At the LDA (VWN) level, Zn$_2$Pt$_5$Cu (I4/mmm) (on the lattice of Mg2Pt5Cu) (remark: doubtful) shows an electronic density of states near the Fermi level (within about 0.2 eV) of 0.614 states/eV per atom.

At the vdW-DF-cx level, TaMo7 (P4/mmm) shows an electronic density of states near the Fermi level (within about 0.2 eV) of 0.534 states/eV per atom.

According to HSE06 hybrid DFT, infinite-layer CaCuO$_2$ (-1.6% biaxial strain in the (110) plane) has an electronic density of states near the Fermi level (within about 0.2 eV) of 0.138 states/eV per atom.

According to HSE06 hybrid DFT, LaYCuZn (P4mm) (on the lattice of LaYAuZn) has an electronic density of states near the Fermi level (within about 0.2 eV) of 0.762 states/eV per atom and an avg. Fermi velocity v$_F$ of 3.682 10⁵ m/s.

According to HSE12s, BaAgAl$_2$ (R$\bar{3}$m) has an electronic density of states near the Fermi level (within about 0.2 eV) of 0.668 states/eV per atom and an avg. Fermi velocity v$_F$ of 4.617 10⁵ m/s.

At the HSE12s level, Ti$_3$NbMoSi$_3$ (P4mm) shows an electronic density of states near the Fermi level (within about 0.2 eV) of 0.474 states/eV per atom.

At the HSE06 hybrid DFT level, Y$_2$ScGaN (P4/mmm) shows an electronic density of states near the Fermi level (within about 0.2 eV) of 0.387 states/eV per atom.

At the AM05 level, LaCu2Zn2 (I4/mmm) (+1% biaxial strain in the (110) plane) shows an electronic density of states near the Fermi level (within about 0.2 eV) of 0.645 states/eV per atom, a strain energy per atom of 0.592 meV per atom and an average of the two in-plane principal stresses (tension taken as positive) of 0.505 GPa.

At the HSE06 hybrid DFT level, TiRh$_4$Al$_3$ (P4/mmm) shows an electronic density of states near the Fermi level (within about 0.2 eV) of 0.344 states/eV per atom.

According to GGA-PBEsol, ordered Sr$_{0.5}$Ca$_{0.5}$ScAsO (Pm) (remark: doubtful: it relaxed to a cell whose proportions differ from the given one's by over 8%) has an electronic density of states near the Fermi level (within about 0.2 eV) of 0.030 states/eV per atom.

At the MVS level, Ba2Rh2Zn (R-3m) shows an electronic density of states near the Fermi level (within about 0.2 eV) of 0.656 states/eV per atom.

At the DFT-LDA level, Nb$_4$Ta$_3$Mo$_2$ (P$\bar{3}$m1) (remark: doubtful) shows an electronic density of states near the Fermi level (within about 0.2 eV) of 1.036 states/eV per atom.